Calculated properties

## Cu2Ni, film with its surfaces parallel to the (111) planes, ~13 Å thick, outermost Cu replaced by V
RPBE results
density of states within about 0.2 eV of the Fermi level: 0.720 states/eV per atom
spin polarisation near the Fermi level: 44.44 %
largest spin moment on one atom: 2.178 μB

## Zr3CN2 in P-3m1, neutral boron interstitial defect, relative to the pure elements, supercell of 24 atoms
PBE results
remark: doubtful: it includes the strain energy of another functional's geometry
formation energy: 3.88 eV

## 2H-PbI2 in P-3m1, sheet, 1 layer
PBE+D3(BJ) results
mean distance to the nearest neighbour: 3.245 Å
height between the outermost atoms: 3.813 Å
lattice constant a: 4.548 Å

## SnAlCu3Ag3 in Pm, neutral aluminum vacancy defect, calculated in a cell of 32 atoms
r2SCAN results
mean outward shift of the defect site's first shell of neighbours: 0.015 Å
largest shift of a host atom: 0.173 Å